Computed values

* cesium silver indium chloride double perovskite (space group Fm-3m, #225): PBEsol+D4 lowest optical phonon at the zone centre (negative if imaginary) 33.81 cm⁻¹
* tetragonal ordered Ta4Al0.5Ga0.5Ge (space group P422, #89), (001) biaxial strain, ε = -1.2%: PBEsol lowest optical phonon at the zone centre (negative if imaginary) 92.52 cm⁻¹
* Ti4Pt4SnSi3 (space group I-42m): PBEsol lowest optical phonon at the zone centre (negative if imaginary) 105.8 cm⁻¹
* Zr4Si2CN (space group P-3m1): PET-OMat-S (machine-learned potential) lowest optical phonon at the zone centre (negative if imaginary) 74.74 cm⁻¹
* tetragonal zircon bismuth vanadate (space group I4_1/amd, #141), (001) biaxial strain, ε = +0.8%: PBEsol lowest optical phonon at the zone centre (negative if imaginary) 70.14 cm⁻¹, mean electronic relative permittivity 5.724, long-wavelength refractive index (mean over directions) 2.393, birefringence (extraordinary less ordinary index) 0.368; vs experiment: unstrained BiVO4 (phase not stated): refractive index 2.45 (at 670 nm, mean index)
* In3Ga5P2As6 (space group R3m), +3.6% shear strain between [1-100] and [0001]: PET-OMAD-S (machine-learned potential) lowest optical phonon at the zone centre (negative if imaginary) 23.43 cm⁻¹
* tetragonal Ag2HgSiS4 (space group I-42m, #121): PBEsol lowest optical phonon at the zone centre (negative if imaginary) 25.33 cm⁻¹
* hexagonal KZnP (space group P6_3/mmc, #194): PBEsol lowest optical phonon at the zone centre (negative if imaginary) 57.58 cm⁻¹, lattice thermal conductivity along the c axis at 300 K 2.327 W/(m K)
* ScPt2Sn (space group I4/mmm): rev-vdW-DF2 lowest optical phonon at the zone centre (negative if imaginary) 35.81 cm⁻¹
* monoclinic tin sesquioxide (space group P2_1/c, #14), constrained to the Pb2O3 lattice: PBEsol lowest optical phonon at the zone centre (negative if imaginary) 57.23 cm⁻¹, mean electronic relative permittivity 6.368, long-wavelength refractive index (mean over directions) 2.523
* HfWN (space group P31m): PBEsol lowest optical phonon at the zone centre (negative if imaginary) 107.7 cm⁻¹, resistivity from phonons at 300 K (in the basal plane) 44.91 μΩ cm, resistivity from phonons at 300 K (along c) 23.78 μΩ cm, electron-phonon coupling constant λ 0.353, electrons' mean free path at 300 K 5.732 nm
* Cs3NaTe (space group Pm-3m): PET-MAD-S 1.6 (machine-learned potential) lowest optical phonon at the zone centre (negative if imaginary) 17.71 cm⁻¹
* rhombohedral LaYBi2 (space group R-3m, #166), (10-10) biaxial strain, ε = +1%: MACE-MPA-0 (machine-learned potential) lowest optical phonon at the zone centre (negative if imaginary) 77.23 cm⁻¹
* rhombohedral ordered ScSi0.5Ge0.5Te3 (space group R3, #146): LDA lowest optical phonon at the zone centre (negative if imaginary) 61.80 cm⁻¹
* MnCoAl (space group P4/nmm): HSE12 (remark: doubtful: it relaxed to a cell whose proportions differ from the given one's by over 8%) lowest optical phonon at the zone centre (negative if imaginary) 108.2 cm⁻¹
* monoclinic MgZnHgO3 (space group P2/m, #10), ε = +2% along [001], all other strain components zero: PBEsol lowest optical phonon at the zone centre (negative if imaginary) 62.90 cm⁻¹
* SiC (space group Imm2), at 2 GPa: PET-MAD-S 1.6 (machine-learned potential) lowest optical phonon at the zone centre (negative if imaginary) 333.9 cm⁻¹
* AgInGeO4 (space group I-4): r2SCAN lowest optical phonon at the zone centre (negative if imaginary) 54.54 cm⁻¹
* hafnon (hafnium silicate), (110) biaxial strain, ε = -1%: PBEsol lowest optical phonon at the zone centre (negative if imaginary) 128.1 cm⁻¹
* orthorhombic Tl2PdCl3Br (space group Amm2, #38): r2SCAN lowest optical phonon at the zone centre (negative if imaginary) 32.46 cm⁻¹, mean electronic relative permittivity 3.803, long-wavelength refractive index (mean over directions) 1.950
* monoclinic LaYMo2N6 (space group Pm, #6), uniaxial [001] strain of -2.4%: r2SCAN lowest optical phonon at the zone centre (negative if imaginary) 51.20 cm⁻¹, mean electronic relative permittivity 7.235, long-wavelength refractive index (mean over directions) 2.690
* monoclinic CdSiGeO5 (space group C2/c, #15): r2SCAN lowest optical phonon at the zone centre (negative if imaginary) 49.29 cm⁻¹
* rhombohedral NaIn2BiI6 (space group R3, #146): HISS lowest optical phonon at the zone centre (negative if imaginary) 28.88 cm⁻¹
* trigonal SnCdTe2 (space group P3m1, #156), (0001) biaxial strain, ε = +3%: LDA lowest optical phonon at the zone centre (negative if imaginary) 16.12 cm⁻¹